Compound	Symmetry	expt.	Functional	Result
YNi2Zn3	#191	-	DFT (PBEsol)	density ρ 7.54 g/cm³; total density of states (TDOS) at E_F 0.60 per eV per atom
LiThCuP2	#156	-	DFT-LDA	density ρ 6.78 g/cm³
Li10Sc3TeBr17	#1	-	r2SCAN meta-GGA	density ρ 3.63 g/cm³; energy relative to competing phases 25 meV per atom; E_coh 3.47 eV per atom
TiNb2O7	#8	TiNb2O7 (monoclinic, C2/m): density 4.34 g/cm³	r2SCAN meta-GGA	density ρ 4.30 g/cm³; energy relative to competing phases 13 meV per atom; E_coh 6.75 eV per atom
BaSn(BO3)2	#148	-	r²SCAN+rVV10	density ρ 4.86 g/cm³; energy relative to competing phases -5 meV per atom; E_coh 6.20 eV per atom
CsInO2	#166	-	r2SCAN meta-GGA	density ρ 6.84 g/cm³; energy relative to competing phases 46 meV per atom; E_coh 3.82 eV per atom
MgRh6P4	P-6m2	-	r²SCAN+rVV10	density ρ 8.48 g/cm³; energy relative to competing phases 26 meV per atom; E_coh 5.44 eV per atom; total density of states (TDOS) at E_F 0.39 per eV per atom
Rb2NaScCl6	#225	-	r²SCAN+rVV10	density ρ 2.77 g/cm³; energy relative to competing phases -11 meV per atom; E_coh 3.91 eV per atom